Computed values

- Hf6Zr2N [Fm-3m], Mo substituting for Hf, 1 in 24: vdW-DF3-opt1 (remark: doubtful: it includes the strain energy of another functional's geometry) substitution energy 0.92 eV
- La2Au4Ga3Al [#21], Zn on the Au site (site 2 of 3), 1/12 substitution: DFT (PBEsol) substitution energy 0.35 eV
- IrGe2 [#225], Si on the Ge site, 1/16 substitution: DFT (PBEsol) substitution energy -0.37 eV
- Ta4FeP [P4/mcc], W substituting for Ta, 1 in 16: PET-MAD-S 1.6 (machine-learned potential) substitution energy 0.54 eV
- CaTiGeO5 [#15], In on the Ti site, 1/4 substitution: r2SCAN+D3(BJ)-ATM (remark: doubtful: it includes the strain energy of another functional's geometry) substitution energy 7.14 eV
- TaMo3Se6Te2 [#156], Sb on the Mo site (site 2 of 3), 1/9 substitution: r2SCAN meta-GGA (remark: doubtful: it includes the strain energy of another functional's geometry) substitution energy 3.67 eV
- B20 PtAl [P213], Bi substituting for Pt, 1 in 16: r2SCAN meta-GGA substitution energy 5.30 eV
- BaScAuTe3 [#63], Se on the Te site (3-fold site), 1/18 substitution: DFT-LDA (remark: doubtful: it includes the strain energy of another functional's geometry) substitution energy -0.49 eV
- MoSi7C8 [#119], Sb on the Si site (site 1 of 2), 1/14 substitution: SevenNet-0 (machine-learned potential) substitution energy 3.39 eV
- Sc5GaN6 [#47], C on the N site (site 2 of 4), 1/24 substitution: DFT (PBEsol) substitution energy 3.69 eV
- CdHgSeTe [#115], S on the Te site (next to 4 Hg), 1/8 substitution: DFT (PBEsol) substitution energy -0.08 eV
- Ge8Si5C3 [#8], P on the Si site (site 1 of 5), 1/15 substitution: r2SCAN+SOC (remark: doubtful: it includes the strain energy of another functional's geometry) substitution energy 0.19 eV
- ilmenite NiTiO3, Mg on the Ni site, 1/8 substitution: r2SCAN+rVV10 (remark: not the ground state; doubtful: it includes the strain energy of another functional's geometry) substitution energy -3.82 eV
- RuFeIr6 [#123], Co on the Fe site, 1/4 substitution: r2SCAN meta-GGA substitution energy 0.48 eV
- La2CuGa4Al3 [#21], Si on the Ga site (site 2 of 3), 1/12 substitution: DFT (PBEsol) substitution energy 0.45 eV
- ZrPtSSe3, Sn on the Zr site in a sheet, 1/6 substitution: BLYP (remark: doubtful: it includes the strain energy of another functional's geometry) substitution energy 3.58 eV
- chalcopyrite AgGaSe2, Cd on the Ga site, 1/10 substitution: r2SCAN+D3(BJ)-ATM substitution energy 0.98 eV
- SiN2 [Pa-3], V substituting for Si, 1 in 16: DFT (PBEsol) substitution energy 2.74 eV
- Sn3Ge5SeTe7 [#1], Al on the Ge site (site 5 of 5), 1/10 substitution: r2SCAN meta-GGA substitution energy -0.16 eV
- PdAgSn4 [#123], In on the Sn site, 1/16 substitution: DFT (PBEsol) (remark: doubtful) substitution energy -0.14 eV
- SrCaRh2Ge2 [#99], Sc on the Ca site, 1/4 substitution: r2SCAN+D3(BJ)-ATM+SOC substitution energy -0.06 eV
- AuCu2GaTe4 [#121], Cd on the Ga site, 1/4 substitution: r2SCAN meta-GGA substitution energy 0.48 eV
- cubic BaZrO3, Ti on the Zr site, 1/8 substitution: r2SCAN meta-GGA substitution energy 1.20 eV
- MoPt2Si3 [#26], Ag on the Pt site (10-fold site), 1/8 substitution: optPBE-vdW (remark: doubtful: it includes the strain energy of another functional's geometry) substitution energy 2.04 eV